First-principles data

Si-terminated (112) slab of tetragonal WSi₂ with S substituted at one Si site 0.5 Å below the surface, S relaxes off the site by r²SCAN+rVV10 on rescaled rev-vdW-DF2 geometries (remark: the same calculation in rev-vdW-DF2 missed its lab check on pure metals; metastable, as a structure with a displaced host atom lies lower) → substitutional formation energy E_f (μ_S from gaseous H₂S minus H₂, μ_Si from bulk solid Si) -0.70 eV, segregation energy E_seg with respect to the same type of site at a depth of 4.4 Å (negative if this site is favoured) -1.92 eV
S_Pt in PtSi(011) (Si-terminated, site depth 1.0 Å), axes b < a < c, S relaxes off the site by RPBE on rescaled rev-vdW-DF2 geometries (remark: the same calculation in rev-vdW-DF2 missed its lab check on pure metals) → substitutional formation energy E_f (μ_S from gaseous H₂S minus H₂, μ_Pt from bulk solid Pt) 0.72 eV, segregation energy E_seg with respect to the same type of site at a depth of 4.0 Å (negative if this site is favoured) -2.60 eV
single Ti-for-Si substitution 3.8 Å under the mixed Co–Si termination of CoSi₂(110) by r²SCAN+rVV10 on rescaled rev-vdW-DF2 geometries (remark: the same calculation in rev-vdW-DF2 missed its lab check on pure metals) → Ti-for-Si substitution energy vs. solid titanium and silicon -0.16 eV
Ti in place of one N atom in the top plane of the N-terminated ε-TaN(10-11) surface, Ti relaxes off the site by BEEF-vdW on rescaled rev-vdW-DF2 geometries (remark: the same calculation in rev-vdW-DF2 missed its lab check on pure metals; magnetic, but relaxed without spin) → substitution energy (Ti taken from solid Ti, N returned to gaseous NH3 minus 3/2 H2) 2.61 eV